{"formula": "Al2O3 on cation-terminated In0.5Ga0.5As(001)", "case": "Ga dangling bond (backed by two As and one O) with added OH (charge 0; 0.2 Å into the amorphous Al2O3 from the interface; nearest its centre are O at 0.6 Å, H at 1.0 Å and Ga at 1.4 Å) in a stack", "xc": "PBEsol on HSE06 geometries", "remark": "atoms' shifts narrowly missed their lab check; one small model of the interface; the alloy is an ordered stand-in", "initial-state Ga 2p binding-energy shift caused by the defect (one atom 1.4 Å from the defect's centre) [eV]": -0.19, "initial-state O 1s binding-energy shift caused by the defect (one atom 2.7 Å from the defect's centre) [eV]": 0.00, "initial-state O 1s binding-energy shift caused by the defect (one atom 2.9 Å from the defect's centre) [eV]": 0.23, "initial-state As 3d binding-energy shift caused by the defect (one atom 3.0 Å from the defect's centre) [eV]": -0.03, "initial-state O 1s binding-energy shift caused by the defect (one atom 3.1 Å from the defect's centre) [eV]": -0.03, "initial-state As 3d binding-energy shift caused by the defect (one atom 3.3 Å from the defect's centre) [eV]": 0.02}
{"formula": "Al2SiO5/GaN(0001)", "case": "Ga dangling bond (backed by three N) with added F (charge 0; 0.2 Å into the GaN from the interface at the Ga face (0001) of GaN; nearest its centre are F at 0.9 Å, Ga at 0.9 Å and N at 2.1 Å) in a stack", "xc": "PBEsol on HSE06 geometries", "remark": "atoms' shifts narrowly missed their lab check; one small model of the interface", "initial-state Ga 2p binding-energy shift caused by the defect (one atom 3.7 Å from the defect's centre) [eV]": 0.11, "initial-state Al 2p binding-energy shift caused by the defect (one atom 3.8 Å from the defect's centre) [eV]": -0.13, "initial-state Ga 2p binding-energy shift caused by the defect (one atom 3.8 Å from the defect's centre) [eV]": 0.12, "initial-state N 1s binding-energy shift caused by the defect (one atom 4.0 Å from the defect's centre) [eV]": 0.11, "initial-state Ga 2p binding-energy shift caused by the defect (one atom 4.0 Å from the defect's centre) [eV]": 0.15}
{"formula": "amorphous-Al2O3/β-Ga2O3(-201) stack", "case": "O vacancy (charge 0; 3.1 Å into the β-Ga2O3 from the interface; nearest its centre are Ga at 1.5 Å, Ga at 2.0 Å and Ga at 2.1 Å) in a stack", "xc": "PBEsol on HSE06 geometries", "remark": "atoms' shifts narrowly missed their lab check; one small model of the interface; the glass has partly ordered", "initial-state Ga 2p binding-energy shift caused by the defect (one atom 3.4 Å from the defect's centre, the higher in value of 2 sorts there) [eV]": 0.15}
{"formula": "Si3N4/GaN (polar faces)", "case": "N vacancy (charge 0; spin moment 1 μB; 6.0 Å into the GaN from the interface at the N face (000-1) of GaN; nearest its centre are Ga at 1.8 Å, Ga at 1.9 Å and Ga at 1.9 Å) in a stack", "xc": "PBEsol on HSE06 geometries", "remark": "atoms' shifts narrowly missed their lab check; one small model of the interface", "initial-state Ga 2p binding-energy shift caused by the defect (one atom 1.8 Å from the defect's centre) [eV]": 0.40, "initial-state Ga 2p binding-energy shift caused by the defect (mean over 2 atoms 1.9 Å from the defect's centre, the lower in value of 2 sorts there) [eV]": 0.31, "initial-state Ga 2p binding-energy shift caused by the defect (one atom 1.9 Å from the defect's centre, the higher in value of 2 sorts there) [eV]": 0.38, "initial-state N 1s binding-energy shift caused by the defect (one atom 3.0 Å from the defect's centre) [eV]": 0.19, "initial-state N 1s binding-energy shift caused by the defect (mean over 4 atoms 3.1 Å from the defect's centre) [eV]": 0.12, "initial-state Ga 2p binding-energy shift caused by the defect (one atom 3.2 Å from the defect's centre) [eV]": 0.01}
{"formula": "amorphous HfO2 film on amorphous In3GaZn2O8", "case": "O vacancy (charge 0; 0.5 Å into the amorphous In3GaZn2O8 from the interface; nearest its centre are Ga at 1.4 Å, Zn at 1.6 Å and Hf at 2.1 Å) in a stack", "xc": "PBEsol on HSE06 geometries", "remark": "atoms' shifts narrowly missed their lab check; one small model of the interface", "initial-state Ga 2p binding-energy shift caused by the defect (one atom 1.4 Å from the defect's centre) [eV]": 0.34, "initial-state Zn 2p binding-energy shift caused by the defect (one atom 1.6 Å from the defect's centre) [eV]": 0.68, "initial-state Hf 4f binding-energy shift caused by the defect (one atom 2.1 Å from the defect's centre) [eV]": 0.21, "initial-state O 1s binding-energy shift caused by the defect (one atom 2.5 Å from the defect's centre) [eV]": 0.08, "initial-state O 1s binding-energy shift caused by the defect (one atom 2.7 Å from the defect's centre) [eV]": 0.22, "initial-state O 1s binding-energy shift caused by the defect (one atom 2.8 Å from the defect's centre, the lower in value of 2 sorts there) [eV]": -0.12}
{"formula": "Al2O3/GaAs(001) stack (Ga-terminated substrate)", "case": "Ga dangling bond (backed by two As and one O) (charge 0; spin moment 1 μB; 0.5 Å into the GaAs from the interface; nearest its centre are Ga at 0.0 Å, O at 1.9 Å and As at 2.5 Å) in a stack", "xc": "PBEsol on HSE06 geometries", "remark": "atoms' shifts narrowly missed their lab check; one small model of the interface", "initial-state Ga 2p binding-energy shift caused by the defect (one atom 3.5 Å from the defect's centre) [eV]": 0.00, "initial-state O 1s binding-energy shift caused by the defect (one atom 3.7 Å from the defect's centre) [eV]": 0.01, "initial-state Ga 2p binding-energy shift caused by the defect (one atom 3.8 Å from the defect's centre) [eV]": 0.00, "initial-state O 1s binding-energy shift caused by the defect (mean over 2 atoms 3.8 Å from the defect's centre) [eV]": 0.03, "initial-state Ga 2p binding-energy shift caused by the defect (one atom 3.9 Å from the defect's centre) [eV]": 0.01, "initial-state Al 2p binding-energy shift caused by the defect (mean over 2 atoms 4.0 Å from the defect's centre) [eV]": 0.01}